DFT results

When CdZn4Te4S [Imm2] is calculated with r2SCAN+rVV10, the single-crystal elastic constant C44 is 32.7 GPa, the single-crystal elastic constant C55 is 31.4 GPa and the single-crystal elastic constant C66 is 14.6 GPa.
We ran r2SCAN on Y4Pt2In5 [P2/m] and found that its formation energy from the elements is -0.85 eV/atom.
We ran r2SCAN on Ba5Sr2Zn [Pbam] and found that its volume is 55.3 Å³ per atom.
We ran r2SCAN+rVV10 on Bi3SnSe6 [P21/m] and found that its 4p orbital population per Se atom (occupied states) is 4.5 and its centroid of the occupied Se 4p PDOS (E_F = 0) is -2.40 eV.